DFT results

## Ba2YInSe5 (Cmc2_1)
B3LYP results
ΔH_f: -1.91 eV atom⁻¹

## YbIn3 (Pm-3m)
optB88-vdW results
ΔH_f: -0.37 eV atom⁻¹

## chalcopyrite silver gallium sulfide
RPBE results
ΔH_f: -0.48 eV atom⁻¹
measured: formation enthalpy = -302.8 kJ/mol (298 K, EMF)

## perovskite europium manganite
PBE+D3 results
ΔH_f: -2.50 eV atom⁻¹

## Ag3VO4 (C2/c)
PBE+D3 results
ΔH_f: -1.07 eV atom⁻¹

## alpha-strontium metasilicate
revPBE+D3 results
ΔH_f: -3.00 eV atom⁻¹
measured: formation enthalpy = -1633.9 kJ/mol, or -3.3868 eV/atom (298 K)

## GdScS3 (Pnma)
DFT (r2SCAN) results
ΔH_f: -2.29 eV atom⁻¹

## α-K2Hg3Sn2S8
rev-vdW-DF2 results
ΔH_f: -0.56 eV atom⁻¹

## CsTa3O6(SeO3)2 (P-3m1)
optB88-vdW results
ΔH_f: -2.34 eV atom⁻¹

## chalcopyrite silver gallium selenide (I-42d)
B3LYP results
ΔH_f: -0.60 eV atom⁻¹
measured: formation enthalpy = -239.4 kJ/mol (298 K, EMF)

## B2 LuIr
DFT (r2SCAN) results
ΔH_f: -0.99 eV atom⁻¹
measured: formation enthalpy = -171 kJ/mol (298 K, high temperature calorimetry)

## Th3Si2 (P4/mbm)
r²SCANh results
ΔH_f: -0.73 eV atom⁻¹
measured: formation enthalpy = -279.6 kJ/mol (298 K)

## bismuth thiophosphate (Ibca)
LAK results
ΔH_f: -0.38 eV atom⁻¹

## monoclinic perovskite bismuth manganite (C2/c)
vdW-DF3-opt2 results
ΔH_f: -1.59 eV atom⁻¹

## γ-CuI (F-43m)
vdW-DF2 results
ΔH_f: -0.23 eV atom⁻¹
measured: formation enthalpy = -67.8 kJ/mol (298.15 K)

## K4Nb2S11 (Pca21)
r²SCAN+D3 results
ΔH_f: -1.09 eV atom⁻¹